NiFe₂OF₆ (C2/c) by r2SCAN+U => theoretical E_g (direct) 3.12 eV